Simulation summary

When Ba1 Hf12 S8 in P2₁/m is calculated with DFT (r2SCAN), the shear modulus is 56 GPa and the Young's modulus is 142 GPa.